The band of the antisymmetric C-H stretch of CH3 bonded to O (6 modes per cell) at the reacting site before the step O-Hf(OMe)3* → O-HfH(OMe)2* + H2C=O (earlier: Hf(OMe)4 monomer binds at O-H and loses OMe as MeOH) on alpha-cristobalite SiO2 (101) surface carrying 4.9 × 10¹⁴ single silanols/cm² (slab model with a cell area of 1.6 nm²) was studied in rev-vdW-DF2 (remark: not checked against measurements), where its IR band intensity per simulation cell (electric field along the surface normal) equals 39 km/mol.